At the r2SCAN+rVV10 on rev-vdW-DF2 geometries level, an ordered monolayer of the carboxylic acid C9H18O2 (R-COOH → RCOO* + ½ H2, R = octyl) on pristine Cu(111) (3.64 molecules/nm², 1 per cell) (remark: this kind of calculation missed its lab check; such changes were mostly too negative) shows a change in work function on coating of -1.02 eV.
At the BEEF-vdW on rev-vdW-DF2 geometries level, an ordered monolayer of the sulfonic acid C8H18O3S (R-SO3H → RSO3* + H*, R = octyl, H* on a surface anion) on bare (001)-oriented monoclinic HfO2 surface (2.53 molecules/nm², 2 per cell) (remark: this kind of calculation missed its lab check; such changes were mostly too negative; includes a rearrangement of the surface) shows a change in work function on coating (the step in the vacuum level, with no band bending) of -1.23 eV.